* Ti₂AlC [P6₃/mmc, #194], In diffusion via vacancies, on Al's site, paired with a vacancy of Al: optB86b-vdW on r2SCAN geometries (remark: the same calculation in r2SCAN missed its lab check) extrinsic diffusion activation energy (fixed vacancy concentration) 0.70 eV
* AuAl2 [Fm-3m], Ni migration by the vacancy mechanism, on Al's site, paired with a vacancy of Al: PBEsol on r2SCAN geometries (remark: the same calculation in r2SCAN missed its lab check; an upper bound) extrinsic diffusion activation energy (fixed vacancy concentration) 0.65 eV
* NbC [Fm3̄m, #225], Rh diffusion via vacancies, on Nb's site, paired with a vacancy of Nb: PBEsol on r2SCAN geometries (remark: the same calculation in r2SCAN missed its lab check; the ideal crystal is unstable in this method) extrinsic diffusion activation energy (fixed vacancy concentration) 4.36 eV
* TiC [Fm3̄m, #225], Sc diffusion via vacancies, on Ti's site, paired with a vacancy of Ti: RPBE on r2SCAN geometries (remark: the same calculation in r2SCAN missed its lab check; an upper bound; a lower path may be missing) extrinsic diffusion activation energy (fixed vacancy concentration) 5.60 eV
* TaN [P6̄2m, #189], Cr diffusion via vacancies, on Ta's site, paired with a vacancy of Ta: PBEsol on r2SCAN geometries (remark: the same calculation in r2SCAN missed its lab check; may not be converged with the cell's size) extrinsic diffusion activation energy (fixed vacancy concentration) 4.49 eV
* Ta2N [P-31m], La migration by the vacancy mechanism, on Ta's site, paired with a vacancy of Ta: r2SCAN (remark: this method missed its lab check) extrinsic diffusion activation energy (fixed vacancy concentration) 3.32 eV
* Ta₂AlC [P6₃/mmc, #194], Hf diffusion via vacancies, starting from Hf on Al's site and a vacancy of Al, whose lowest pair has Hf moved to Ta's site: r2SCAN (remark: this method missed its lab check) extrinsic diffusion activation energy (fixed vacancy concentration) 1.27 eV
* RhAl [Pm3̄m, #221], Na diffusion via vacancies, on Al's site, paired with a vacancy of Al: optB86b-vdW on r2SCAN geometries (remark: the same calculation in r2SCAN missed its lab check; an upper bound) extrinsic diffusion activation energy (fixed vacancy concentration) 2.12 eV
* TiSi₂ [Fddd, #70], Ca diffusion via vacancies, on Si's site, paired with a vacancy of Si, axes a < b < c: optB86b-vdW on r2SCAN geometries (remark: the same calculation in r2SCAN missed its lab check) extrinsic diffusion activation energy (fixed vacancy concentration) 0.34 eV
* RuTi [Pm-3m], K migration by the vacancy mechanism, on Ti's site, paired with a vacancy of Ti: optB86b-vdW on r2SCAN geometries (remark: the same calculation in r2SCAN missed its lab check; may not be converged with the cell's size; an upper bound) extrinsic diffusion activation energy (fixed vacancy concentration) 2.62 eV
* NbSi₂ [P6₂22, #180], vanadium diffusion via vacancies, on Nb's site, paired with a vacancy of Nb: optB86b-vdW on r2SCAN geometries (remark: the same calculation in r2SCAN missed its lab check; an upper bound) extrinsic diffusion activation energy (fixed vacancy concentration) 4.70 eV
* V₂AlC [P6₃/mmc, #194], Ga diffusion via vacancies, on Al's site, paired with a vacancy of Al: r2SCAN (remark: this method missed its lab check) extrinsic diffusion activation energy (fixed vacancy concentration) 0.76 eV
* NiAl [Pm3̄m, #221], Zr diffusion via vacancies, starting from Zr on Ni's site and a vacancy of Ni, whose lowest pair has Zr moved to Al's site: r2SCAN (remark: this method missed its lab check; an upper bound) extrinsic diffusion activation energy (fixed vacancy concentration) 2.32 eV
* WC [P6̄m2, #187], K diffusion via vacancies, on W's site, paired with a vacancy of W: PBEsol on r2SCAN geometries (remark: the same calculation in r2SCAN missed its lab check; may not be converged with the cell's size) extrinsic diffusion activation energy (fixed vacancy concentration) 2.03 eV